Simulation summary

Formula, Symmetry, System, Method, Single-axis long-lived local moment of the paramagnetic phase with the frontier bands treated in DMFT [Bohr magnetons]
MgRuO4, P2/c, "u: 1.9, j: 0.29, bands: r2scan, kelvin: 600", "r2SCAN+DMFT on the frontier bands at 600 K with U = 1.9 eV and J = 0.29 eV, paramagnetic", 1.9